Calculated properties

Pd7Cu4In (P-1), (001) surface, 6.6 Å film; PBEsol; γ_surf: 1.68 J/m^2
Rh-In compound Rh2In3, (0001)-oriented slab, about 11 Å thick, with Cd for the outermost In; HSE06; DOS within ~0.2 eV of E_F: 0.439 states/eV per atom
(110) orthorhombic Sr-Sn compound SrSn4 surface (Cmcm), 13.7 Å film; PBEsol; γ_surf: 0.56 J/m^2
TiCuAl2 (R-3m), (11-20) surface, 4.2 Å film; PBEsol; γ_surf: 1.48 J/m^2